First-principles data

- gallium(II) sulfide (No. 164): HSE06+D3 (remark: doubtful: the result may have an error that comes from the set-up or the analysis) bulk modulus 17 GPa [observed: GaS (P63/mmc): bulk modulus = 37 GPa]
- In2Ga2PAs3 (No. 216): PET-OMAD-S (machine-learned potential) shear modulus (Hill average) 29.85 GPa, Young's modulus (Hill average) 76.85 GPa, elastic constant C11 85.94 GPa, elastic constant C12 47.40 GPa, elastic constant C44 40.02 GPa, Poisson's ratio (Hill average) 0.287
- AuAg4CuSn4 (No. 6): SevenNet-l3i5 (machine-learned potential) (remark: without LO-TO splitting) highest zone-center phonon frequency 151 cm⁻¹
- Nb2WReS8 (Pm): r2SCAN+rVV10 volume 19 Å³ per atom
- Mg2Cu3SbO6 (No. 167): GGA-PBEsol formation energy -1.6 eV per atom
- alpha-tungsten hexachloride, at a pressure of 6 GPa: r2SCAN+D3(BJ) (remark: doubtful) mean electron effective mass 0.98 electron masses
- RbTlCu2H4 (No. 216), in the unit cell of RbKCu2H4: r²SCAN mean electron effective mass 0.38 electron masses
- SrAg2Pb2 (P4/nmm): LDA (remark: doubtful) density of states within about 0.2 eV of the Fermi level 0.493 states/eV per atom
- magnesium metasilicate (No. 14), (100) plane strained biaxially by +3%, remaining dimensions unchanged: EV93 mean electron effective mass 0.45 electron masses
- cubic LaCuO3: r²SCAN formation energy -2.3 eV per atom
- V2WN3 (No. 143), -1% biaxial strain parallel to (0001): r²SCAN theoretical band gap 0.0 eV
- Nb2BiO6 (No. 12): r²SCAN density of states within about 0.2 eV of the Fermi level 0.423 states/eV per atom
- C16H4Cl4N4 (No. 2), (001) plane strained biaxially by +1%, remaining dimensions unchanged: PBE0 theoretical band gap 3.0 eV
- MgZn2SSe2 (No. 36): TM theoretical smallest direct gap 2.296 eV
- Cu2ZnSiO2Se2 (No. 42), at a pressure of 8 GPa: r²SCAN lattice constant a 6.985 Å, lattice constant b 7.191 Å, lattice constant c 9.195 Å, density 5.904 g/cm³, mean distance to the nearest neighbour 1.950 Å, mean distance from the O site to its 4 nearest neighbours 1.970 Å
- W3Co3Al2 (No. 155): EAM (force field) bulk modulus 178 GPa
- Fe3Pd (No. 10): BEEF-vdW theoretical band gap 0.0 eV
- C3HFTe3 (No. 14), at a pressure of 4 GPa: rVV10 volume 17 Å³ per atom
- Mg4La4N4SO3 (No. 8), +1.5% biaxial strain parallel to (001): HSE lattice constant a 11.79 Å, lattice constant b 7.803 Å, lattice constant c 8.237 Å, density 4.640 g/cm³, mean distance to the nearest neighbour 2.149 Å, shortest distance from O to its first shell of neighbours 1.955 Å
- LuRu2BP (No. 63): AM05 density of states within about 0.2 eV of the Fermi level 0.445 states/eV per atom
- CdAl4SbAs3Se (No. 6), +2.25% biaxial strain parallel to (100): PET-OMat-S (machine-learned potential) volume 27 Å³ per atom
- Pb4Zn4Se7Te (No. 156): GGA-PBEsol volume 29 Å³ per atom
- Ta3WCN2 (Imm2): GGA-PBEsol (remark: doubtful: two programs disagree under PBEsol) extinction coefficient at 589 nm 3.636, extinction coefficient at 193 nm 2.178
- Rb2Na2Li2SbP (No. 6): rev-vdW-DF2+U hole mass (harmonic mean over directions) 1.421 m_e
- Sn2S3Se (No. 12), in the unit cell of Zr2S3Se: rev-vdW-DF2 theoretical smallest direct gap 0.532 eV
- Pb3CdSe2Te2 (No. 166): r²SCAN volume 30 Å³ per atom
- NaPrRuH6 (No. 131): GGA-PBEsol density of states within about 0.4 eV of the Fermi level 0.674 states/eV per atom, spin polarisation near the Fermi level 99.98 %, largest spin moment on one atom 1.912 μB, energy relative to the F-43m order 14.04 meV/atom
- Ta3NbW2Ag2 (No. 25), at a pressure of 3 GPa: r²SCAN lattice constant a 3.277 Å, lattice constant b 6.556 Å, lattice constant c 6.350 Å, density 14.84 g/cm³, mean distance to the nearest neighbour 2.777 Å, shortest distance from W to its first shell of neighbours 2.746 Å
- Ba2GeS3 (No. 15): BLYP volume 32 Å³ per atom
- Pb3CdS4 (No. 25): PET-OMat-S (machine-learned potential) shear modulus (Hill average) 20.87 GPa, Young's modulus (Hill average) 52.34 GPa, Poisson's ratio (Hill average) 0.254, longitudinal speed of sound in a polycrystal 3.041 km/s, transverse speed of sound in a polycrystal 1.746 km/s, elastic Debye temperature 194.6 K
- BaZrP2 (R-3m): r2SCAN+SOC volume 25 Å³ per atom
- AuCu3-type UIn3: HISS (remark: not the ground state) net magnetic moment 0.7 μB per atom